DFT results

r2SCAN+rVV10 run on Nb₂Se₃ (101̄)/NaErS₂ (0001) interface (remark: this method failed a lab check: work of separation) finished: work of separation = 0.326 J/m²
r2SCAN with HSE06 band edges run on Ge (001)–Al interface (remark: this method failed a lab check: a barrier's change between two contacts on one III–V crystal; this method failed a lab check: a barrier's change between two nitrides or other such compounds on Si or Ge) finished: electron barrier = 0.609 eV, hole barrier = 0.0437 eV; vs observed: Al on Ge: Schottky barrier for electrons = 0.48 eV (300 K, n-type), Schottky barrier for holes = 0.18 eV (interface Fermi level relative to valence-band maximum)
r2SCAN+rVV10 with HSE06 band edges run on Cmc21 Ag2GeS3(100) on I-42d CuGaS2(101) finished: valence offset (film less substrate) = -0.534 eV, conduction offset (film less substrate) = -1.10 eV
r2SCAN+rVV10 run on P42/mnm CrO2(101) on Fm-3m Au(111), fit 3 finished: work of separation = 1.03 J/m², shortest distance across = 2.18 Å, contact potential = 0.713 eV